Simulation summary

With PBEsol on HSE06 geometries, we obtain for the model's only In atom bonded to seven O in the amorphous InGaZnO4 in a stack of bilayer of a-SiO2 on top of a-InGaZnO4 (remark: atoms' shifts narrowly missed their lab check; one small model of the interface) an initial-state In 3d binding-energy shift (relative to the mean line inside the amorphous InGaZnO4) of 0.01 eV.
With PBEsol on HSE06 geometries, we obtain for the model's only In atom bonded to four O in the amorphous In3GaZn2O8 in a stack of amorphous Al2O3 on amorphous In3GaZn2O8 (remark: atoms' shifts narrowly missed their lab check; one small model of the interface) an initial-state In 3d binding-energy shift (relative to the mean line inside the amorphous In3GaZn2O8) of 0.54 eV.